DFT results

C at the Σ3 (111)[1-10] symmetric tilt grain boundary in fcc Rh, one solute atom per 0.75 nm²
functional: r²SCAN
remark: this method missed its lab check
segregation energy from an interstitial site in bulk Rh (negative if bound) (most stable site): 0.00 eV

H at the Rh/TaN coincidence phase boundary, (111) plane of Rh against the N-terminated (0001) plane of WC-type TaN, substituting for Rh 2.2 Å from the interface plane, one solute atom per 1.00 nm², matched at 16:13 surface cells, rotated by 13.9°, TaN strained by 1.5% and 1.5%
functional: r²SCAN
remark: not checked against measurements; an idealized interface, with no sites tried inside the TaN; the solute relaxes over 1 Å off that site
segregation energy from an interstitial site in bulk Rh (negative if bound): -0.19 eV

C at the coincidence interface of Rh(111) with O-terminated α-quartz SiO2(0001), one solute atom per 0.81 nm², matched at 13:4 surface cells, rotated by 13.9°, SiO2 strained by -1.5% and -1.5%
functional: r²SCAN
remark: not checked against measurements; an idealized interface, with no sites tried inside the SiO2
segregation energy from an interstitial site in bulk Rh (negative if bound) (most stable site): -0.79 eV

N at the coincidence interface of Rh(111) with Ti-terminated TiN(111), one solute atom per 1.00 nm², matched at 16:13 surface cells, rotated by 13.9°, TiN strained by -0.4% and -0.4%
functional: GGA-PBEsol
remark: not checked against measurements; an idealized interface, with no sites tried inside the TiN
segregation energy from an interstitial site in bulk Rh (negative if bound) (most stable site): -2.03 eV